{"compound": "VCr3O6", "space_group": "R3, no. 146", "system": "start: r²SCAN", "method": "spin-polarised G₀W₀@r2SCAN (with PBE+U's spin-orbit coupling added)", "E_g (r²SCAN+G₀W₀+SOC) [eV]": 1.49, "CBM spin splitting (G0W0+SOC, r²SCAN starting point) [eV]": 0.92, "energy of the lowest unoccupied d level above the conduction band minimum (G0W0 on r2SCAN, with SOC) [eV]": 0.00}